{"formula": "GaAs(110) with one OH adsorbed at each top-layer Ga site and one H at each top-layer As site", "case": "W atom (in F5W; bonded to 5 F, and to O of the surface) of the adsorbed product of the step O-H* + WF6 → O-WF5* + HF, coverage 0.74 per nm²", "xc": "r2SCAN on r2SCAN+rVV10 geometries", "remark": "the surface is metastable, as it has a lower form; the product may have lower forms", "Bader charge of W (ground state) [e]": 3.34}
{"formula": "bare W(110) surface", "case": "surface W atom (bonded to 10 W, and to 2 C of the adsorbate; level with the adsorbate-free surface's top heavy atom; one of 2 alike) beside intact adsorbed HfCp(NMe2)3, coverage 0.88 per nm²", "xc": "r2SCAN on r2SCAN+rVV10 geometries", "remark": "partly dissociated, with a bond stretched by over 18%", "Bader charge of W (ground state) [e]": 0.28, "Bader charge of W (with the core hole, counting its charge) [e]": -0.33}
{"formula": "SiO2(101) (α-cristobalite, OSiMe3: 2.4 nm⁻², OH: 2.4 nm⁻²)", "case": "W atom (in a molecule with no bond to the surface; bonded to 4 N) of intact adsorbed W(NtBu)2(NMe2)2, coverage 0.61 per nm²", "xc": "r2SCAN on r2SCAN+rVV10 geometries", "remark": "one of several forms of this termination", "Bader charge of W (ground state) [e]": 2.41, "Bader charge of W (with the core hole, counting its charge) [e]": 2.14, "adsorbate's gain of Bader electrons with the core hole (which overstates the charge transfer)": 0.05}
{"formula": "IrSi", "sg": "Pnma", "case": "interstitial tungsten (W_i) diffusion, axes b < a < c", "xc": "r²SCAN", "Bader charge of W (at the transition state) [e]": 0.86, "magnetic moment of W (at the transition state) [μB]": 0, "relaxation volume (at the transition state) [Å³]": 21.9, "shortest W-Si distance (at the transition state) [Å]": 2.40, "shortest W-Ir distance (at the transition state) [Å]": 2.46}
{"formula": "pristine α-Al2O3(0001)", "case": "W atom (bonded to O and 4 Cl, and to O of the surface) of intact adsorbed WOCl4, coverage 0.73 per nm²", "xc": "r2SCAN on r2SCAN+rVV10 geometries", "remark": "partly dissociated, with a bond stretched by over 18%; at best metastable, as a reacted form is lower; a bond of the surface opens; less sure, as electrons probably drifted into a level that the hole pulls down", "Bader charge of W (with the core hole, counting its charge) [e]": 2.38, "adsorbate's gain of Bader electrons with the core hole (which overstates the charge transfer)": 0.64}
{"formula": "amorphous Al2O3 film with W(110) top and bottom electrodes and 6.2 × 10¹⁴ cm⁻² of extra oxygen", "case": "W atom (bonded to 1 O at 2.03 Å, 8 W at 2.58 to 3.26 Å and 1 Al at 3.22 Å; 2.1 Å from the defect's centre; in the electrode's outer plane) at an O vacancy (1.4 Å outside the electrode's outer plane) in a stack", "xc": "r²SCAN", "remark": "one small model of the interface; the stack has a lower, rebuilt form", "Bader charge of W (ground state) [e]": 0.21}
{"formula": "bixbyite In2O3", "case": "tungsten–carbon defect pair (WIn–CO), charge +3, on the In site with 6 O at 2.13 to 2.23 Å, atom: W with 1 C at 1.90 Å and 5 O at 1.95 to 2.04 Å, part of the defect", "xc": "r²SCAN", "Bader charge of W (ground state) [e]": 2.60}
{"formula": "added W atom in a-HfO2", "case": "charge +3, mean over cells' lowest sites", "xc": "r²SCAN", "remark": "a learned potential made the glass", "Bader charge of W [e]": 1.98, "net spin moment [μB]": 1}